formula; system; functional; remark; result
HCO* → CH* + O* on Mo(111); -; rev-vdW-DF2; not checked against measurements; ΔrE for separately adsorbed species -1.52 eV
tBuNH2 adsorbed on hydroxylated monoclinic ZrO2(-111), with 4.5 bridging OH per nm²; coverage 0.75 per nm², intact; r2SCAN+rVV10; -; "shortest bond from adsorbate N to surface Zr 2.44 Å; shortest N-H···O hydrogen bond length, from adsorbate H to acceptor O 2.19 Å; largest change in carbon-nitrogen bond length on adsorption 0.015 Å"